{"compound": "Cr2Si2O7", "space_group": "C2/m", "system": "substitutional nickel impurity at the chromium site, 1 in every 6 substituted", "method": "DFT-r2SCAN", "remark": "not the ground state", "cell spin magnetic moment [μB]": 16, "largest atomic spin magnetic moment [μB]": 2.501}
{"compound": "LiN3", "space_group": "R-3m", "measured": "LiN3 (C2/m): formation enthalpy = 2.6 kcal/mol (298 K)", "method": "MACE-MPA-0 (machine-learned potential)", "E_form [eV/atom]": -0.23}
{"compound": "TiWSi", "space_group": "Pnma", "system": "neutral silicon on the tungsten site, 24-atom simulation cell", "method": "r²SCAN-L", "electronic density of states near the Fermi level (within about 0.4 eV) [states/eV per atom]": 0.477}
{"compound": "V2ZrCrN4", "space_group": "Pmmm", "method": "DFT-PBEsol", "remark": "doubtful", "atomic volume [Å^3/atom]": 9.4}
{"compound": "ScAlN2", "space_group": "P4/nmm", "method": "DFT-PBEsol", "remark": "doubtful: the gap is so narrow that the bands may be crossed or inverted", "theoretical VBM–CBM gap [eV]": 0.14}
{"compound": "Mn2Pt9Sn", "space_group": "P4/mmm", "system": "neutral platinum vacancy (site 2 of 4), supercell size: 24 atoms, reference: pure elements", "method": "DFT-r2SCAN", "defect formation energy [eV]": 1.53}
{"compound": "RaPo3", "space_group": "P4/mbm", "system": "(100) surface, 12.3 Å film", "method": "BEEF-vdW", "remark": "doubtful: it includes the strain energy of another functional's geometry", "surface energy σ [J m⁻²]": 0.27}
{"compound": "BaSrTiSe4", "space_group": "P2_1/m", "system": "substitutional zirconium impurity at the titanium site, 1 in every 4 substituted", "method": "DFT-HSE06", "substitution energy [eV]": -0.20}
{"compound": "Cd4HgZnS6", "space_group": "P3m1", "method": "r²SCAN+D3(BJ)-ATM", "theoretical widest gap in the density of states around E_F [eV]": 1.101, "theoretical E_gap (HOMO-LUMO) [eV]": 1.101}
{"compound": "PtNi3", "space_group": "C2/m", "system": "(0 1 0) slab, t_film = 3.9 Å", "method": "DFT-r2SCAN", "net magnetic moment μ [μB/atom]": 0.79}
{"compound": "KMgSbCl6", "space_group": "P312", "method": "DFT-r2SCAN", "E_form [eV/atom]": -1.68}
{"compound": "Hf4NbC2N3", "space_group": "I4mm", "system": "(1 1 0) slab, t_film = 9.0 Å", "method": "optPBE-vdW", "electronic density of states near the Fermi level (within about 0.2 eV) [states/eV per atom]": 0.312}
{"compound": "Na2CN2", "space_group": "C2/m", "system": "(1 0 0) slab, t_film = 14.2 Å", "method": "DFT-PBEsol", "valence band maximum below the vacuum level [eV]": 4.14}
{"compound": "AgZn2BO4", "space_group": "I-42m", "system": "(1 0 0) slab, t_film = 4.7 Å", "method": "HLE17", "EA [eV]": 5.62}
{"compound": "In3Ga2PSb4", "space_group": "R3m", "system": "substitutional bismuth impurity at the antimony site (site 2 of 4), 1 in every 16 substituted", "method": "r²SCAN+SOC", "remark": "doubtful: it includes the strain energy of another functional's geometry", "substitution energy [eV]": 0.44}
{"compound": "SrCaGa4O8", "space_group": "Imm2", "system": "neutral strontium on the gallium site, supercell size: 28 atoms, reference: pure elements", "method": "r²SCAN+rVV10", "remark": "doubtful: it includes the strain energy of another functional's geometry", "defect formation energy [eV]": 1.68}
{"compound": "ScF3", "space_group": "Pm-3m", "system": "Br substituting for F, 1 in 24", "method": "DFT (LDA)", "remark": "doubtful: it includes the strain energy of another functional's geometry", "substitution energy [eV]": 3.54}
{"compound": "MnFe2Ge", "space_group": "F-43m", "system": "(110) surface, 6.0 Å film", "method": "DFT (LDA)", "work function Φ [eV]": 4.67}
{"compound": "Hf2ZnIn", "space_group": "P4/mmm", "system": "(110) surface, 8.5 Å film", "method": "MS-PBEl", "remark": "doubtful: it includes the strain energy of another functional's geometry", "surface energy σ [J m⁻²]": 1.52}
{"compound": "Ti3TaGa2N2", "space_group": "P3m1", "system": "substitutional iron impurity at the gallium site (next to 6 Ga and 6 Ti), 1 in every 8 substituted", "method": "DFT-r2SCAN", "electronic density of states near the Fermi level (within about 0.4 eV) [states/eV per atom]": 0.424, "spin polarization ratio near the Fermi energy [%]": 2.16, "cell spin magnetic moment [μB]": 1.939, "largest atomic spin magnetic moment [μB]": 2.979}
{"compound": "Y4AuCu2Zn", "space_group": "R-3m", "system": "(10-10) slab, t_film = 4.3 Å", "method": "r²SCAN+SOC", "electronic density of states near the Fermi level (within about 0.2 eV) [states/eV per atom]": 1.092}
{"compound": "Cd3Zn5S2Te6", "space_group": "Cm", "system": "substitutional gold impurity at the cadmium site (next to 1 S and 3 Te), 1 in every 6 substituted", "method": "PBEsol+D3", "theoretical E_gap (HOMO-LUMO) [eV]": 0.000}
{"compound": "In2BP3", "space_group": "I-4m2", "system": "(100) surface, 7.5 Å film", "method": "sX-LDA", "theoretical VBM–CBM gap [eV]": 0.19}
{"compound": "Y2MnSi2", "space_group": "C2/m", "method": "DFT-PBEsol", "a [Å]": 10.56, "cell parameter along the b axis [Å]": 4.123, "lattice parameter c [Å]": 9.931}
{"compound": "NaLiMnBr4", "space_group": "I-4", "method": "PET-OMat-S (machine-learned potential)", "C44 [GPa]": 3.64, "ω_max(Γ) of the simulation cell [cm⁻¹]": 276.9, "Poisson's ratio ν_H in the Hill approximation": 0.350, "isotropic aggregate V_P [km/s]": 1.976, "transverse acoustic velocity v_T in polycrystalline form [km/s]": 0.950, "Debye temperature Θ_D from the average sound velocity [K]": 98.13}
{"compound": "La4Cu4O4SSe3", "space_group": "P4mm", "system": "neutral oxygen vacancy, supercell size: 32 atoms, reference: pure elements", "method": "DFT-HSE06", "remark": "doubtful: it includes the strain energy of another functional's geometry", "defect formation energy [eV]": 6.33}
{"compound": "LaAlGe2", "space_group": "Cmcm", "system": "(0 0 1) slab, t_film = 9.4 Å", "method": "BEEF-vdW", "remark": "doubtful: it includes the strain energy of another functional's geometry", "surface energy σ [J m⁻²]": 0.52}
{"compound": "BaMo2F8", "space_group": "Immm", "system": "(0 1 0) slab, t_film = 12.5 Å", "method": "DFT-HSE06", "remark": "not the ground state", "avg. NN distance r_NN [Å]": 2.107, "film thickness (nucleus to nucleus) [Å]": 10.97, "min. internuclear distance [Å]": 1.997}
{"compound": "FeB2", "system": "(10-10) film, about 10 Å thick, with Mn for the outermost Fe", "method": "DFT-PBEsol", "net magnetic moment μ [μB/atom]": 0.09}
{"compound": "Hf3PtAl3Ge2", "space_group": "P-62m", "method": "HSE12s", "electronic density of states near the Fermi level (within about 0.2 eV) [states/eV per atom]": 0.512}
{"compound": "MnPdNiGa", "space_group": "I-4m2", "system": "(100) surface, 3.8 Å film", "method": "r²SCAN+rVV10", "electronic density of states near the Fermi level (within about 0.2 eV) [states/eV per atom]": 0.481, "largest atomic spin magnetic moment [μB]": 4.271}
{"compound": "GeSiC", "space_group": "I-4m2", "system": "(1 0 0) slab, t_film = 6.6 Å", "method": "DFT-PBEsol", "surface energy σ [J m⁻²]": 1.36}